According to r2SCAN+rVV10, Fr2PoO3 in P-3, trigonal has an E(VB) − E(VB−1) of 0.00 eV.
At the r2SCAN+rVV10 level, AgS2IO8 in C2/m, monoclinic shows an E(VB) − E(VB−1) of 0.63 eV.
According to r2SCAN+rVV10, (C6H18N2)Cl2 in P-1, triclinic has an E(VB) − E(VB−1) of 0.00 eV.
According to DFT (r2SCAN), LiUO2(BO3) in P21/c, monoclinic has an E(VB) − E(VB−1) of 0.00 eV.
At the DFT (r2SCAN) level, UMoO6 in P21/c, monoclinic shows an E(VB) − E(VB−1) of 0.00 eV.
At the r2SCAN+rVV10 level, K3SrMg2Cl9 in P-3m1 shows an E(VB) − E(VB−1) of 0.00 eV.
At the r2SCAN+rVV10 level, Rb2Y2ZrSe6 in C2/m shows an E(VB) − E(VB−1) of 0.00 eV.
At the DFT (r2SCAN) level, CuNb(PO4)2 in P21/m, monoclinic shows an E(VB) − E(VB−1) of 0.00 eV.
According to DFT (r2SCAN), half-Heusler ZrNiSn in F-43m has an E(VB) − E(VB−1) of 0.00 eV.
According to DFT (r2SCAN), SrNdIO6 in P-31c, trigonal has an E(VB) − E(VB−1) of 0.00 eV.
According to r2SCAN+rVV10, ordered K0.5Na0.5GaCl4 in R-3, rhombohedral has an E(VB) − E(VB−1) of 0.00 eV.
According to DFT (r2SCAN), Ag3PO4 in Pmn21, orthorhombic has an E(VB) − E(VB−1) of 0.00 eV.
According to DFT (r2SCAN), CsLiPbF6 in P312, trigonal has an E(VB) − E(VB−1) of 0.00 eV.
According to DFT (r2SCAN), Li2ZrSn3S6 in C2/m has an E(VB) − E(VB−1) of 0.98 eV.
At the DFT (r2SCAN) level, Cs3OsH7 in Fmm2 shows an E(VB) − E(VB−1) of 0.00 eV.
At the DFT (r2SCAN) level, Bi6Ti3WO18 in P1, triclinic shows an E(VB) − E(VB−1) of 0.02 eV.
At the r2SCAN+rVV10 level, Ca(N2H4)2(BH4)2 in C2/m, monoclinic shows an E(VB) − E(VB−1) of 0.01 eV.
At the r2SCAN+rVV10 level, Rb2AgH3 in Fmmm, orthorhombic shows an E(VB) − E(VB−1) of 0.16 eV.
At the r2SCAN+rVV10 level, K2ThSnTe4 in P2/m, monoclinic shows an E(VB) − E(VB−1) of 0.68 eV.
According to r2SCAN+rVV10, Na2CeAs2 in P-3m1, trigonal has an E(VB) − E(VB−1) of 0.00 eV.
At the DFT (r2SCAN) level, Rb2B4O7 in P-1, triclinic shows an E(VB) − E(VB−1) of 0.00 eV.
According to r2SCAN+rVV10, K3AlP2 in P-1, triclinic has an E(VB) − E(VB−1) of 0.06 eV.
At the DFT (r2SCAN) level, Bi7O5F11 in C2, monoclinic shows an E(VB) − E(VB−1) of 0.11 eV.
According to DFT (r2SCAN), ullmannite-type BiIrSe has an E(VB) − E(VB−1) of 0.25 eV.